formula & system & functional & remark & thermodynamic transition level ε(+1/0) relative to the 4H-SiC valence band maximum [eV] & thermodynamic transition level ε(0/-1) relative to the 4H-SiC valence band maximum [eV] \\
\hline
silicon dangling bond back-bonded to three carbon atoms near the interface of SiO₂ on the polar basal faces of 4H-SiC (model #2) & distance from interface 1 0.8 Å, within 4H-SiC, (0001) Si-face in contact with SiO₂ & r²SCAN & one site in one model; the same calculation in HSE06 failed its lab check & 1.27 & 2.52 \\